* SrNi5Ge3 (space group Cmcm): r2SCAN number of 3d electrons per nickel atom in filled states 8.9, Ni 3d-band center vs. EF (occupied states) -2.02 eV, number of 4s electrons per germanium atom in filled states 1.5, Ge 4s-band center vs. EF (occupied states) -9.31 eV, number of 4p electrons per germanium atom in filled states 3.3, Ge 4p-band center vs. EF (occupied states) -3.66 eV